compound	system	theory	remark	result
bare amorphous InGaZnO4	surface Zn atom (bonded to 3 O, and to O of the adsorbate; 1.6 Å below the adsorbate-free surface's top heavy atom) beside intact adsorbed Si(OEt)4, coverage 0.86 per nm²	r2SCAN on r2SCAN+rVV10 geometries	one small patch, and a learned potential made the glass; at best metastable, as a reacted form is lower	Q_Bader of Zn (ground state) 1.32 e; Bader charge on core-ionised Zn, counting the hole's positive charge 1.91 e
ZnO	arsenic incorporated on the oxygen sublattice, charge state -1	r2SCAN meta-GGA	-	4-atom average of the Zn net atomic charge (Bader) at 2.3 Å from the defect center 1.04 e; net atomic charge from Bader analysis for one Zn atom 3.1 Å from the center of the defect 1.28 e; 10-atom average of the O net atomic charge (Bader) at 3.4 Å from the defect center -1.27 e